First-principles data

1. ordered Cd0.5Zn0.5O (space group R3m, rhombohedral): PBEsol mean atomic volume 13.8 Å^3/atom